- hafnium titanium nitride Hf3TiN4 (C2/m, #12), carbon at the nitrogen position (C_N) (site 1 of 5), 1 in 24: BEEF-vdW (remark: doubtful: it includes the strain energy of another functional's geometry) substitution energy E_sub 1.1 eV
- calcium nickel oxide CaNi4O8 (R-3m, #166), sulfur at the nickel position (S_Ni) (site 1 of 2), 1 in 8: PBEsol density of electronic states g(E) within roughly 0.4 eV on either side of the Fermi level 0.472 states/eV per atom, spin polarization P close to the Fermi level 31.13 %, total spin magnetic moment of the cell 5.698 μB, largest on-site spin moment 1.510 μB
- antiperovskite Sm3AlC, neutral aluminum-site vacancy (V_Al), 40-atom cell, from the pure elements: PBEsol formation energy 1.2 eV
- Hf5NbFe4 intermetallic (P4/mmm, #123), (101) surface, 6.1 Å film: HSE06 (remark: doubtful: it includes the strain energy of another functional's geometry) surface energy σ 2.9 J/m2
- ZrRuPdGa intermetallic (I-4m2, #119), (100) surface, 4.2 Å film: v2-sregTM electron work function 4.0 eV
- Cu4Mg2SiGeSe4S4 (Amm2, #38): PET-OMAD-S+D3(BJ) (machine-learned potential) shear modulus (VRH average) 23.43 GPa, Hill Young's modulus E_H 63.79 GPa, highest Γ-point phonon frequency of the simulation cell 477.2 cm^-1, mixing energy relative to Cu4Mg2SiGeS8 and Cu4Mg2SiGeSe8 in the Amm2 structure 3.704 meV per atom, ν_VRH 0.361, longitudinal sound velocity v_l (polycrystalline) 4.888 km s⁻¹
- Pt3Ni intermetallic, slab cut parallel to the (100) plane, about 8 Å thick: HSE06 net spin moment 0.5 μ_B/atom
- ZrTi5N6 (P4/mmm): r2SCAN density of electronic states g(E) within roughly 0.4 eV on either side of the Fermi level 0.400 states/eV per atom
- Hf2S3Te (C2/m, #12), 2D slab, 2 layers: r2SCAN ionisation energy 5.2 eV
- Ca2In8Sn (Cmmm), Sr substituting for Ca, 1 in 6: r2SCAN a-axis lattice constant 6.650 Å, lattice parameter b 6.667 Å, lattice constant c 13.61 Å, ⟨d⟩ from the doped site to its 12 NNs 3.383 Å, relative variation of the volume per atom 1.168 %
- calcium iron nitride Ca3FeN3 (Cmcm, #63), (010) surface, 9.9 Å film: r2SCAN surface energy σ 0.8 J/m2
- VCr intermetallic, slab cut parallel to the (010) plane, about 10 Å thick ({110} on the underlying cubic axes), with W for the outermost Cr: r2SCAN density of electronic states g(E) within roughly 0.2 eV on either side of the Fermi level 0.732 states/eV per atom